First-principles data

scandium-doped HfO2, antipolar orthorhombic phase (Pbca), 12.5% of cation sites doped, 3.12% of oxygen sites vacant as compensation, relaxed lattice parameters and positions (zero stress), one Hf28Sc4O62 SQS, no configurational averaging; r2SCAN+rVV10 (remark: not checked against measurements); relative energy with respect to the ferroelectric Pca2_1 phase -11.1 meV per formula unit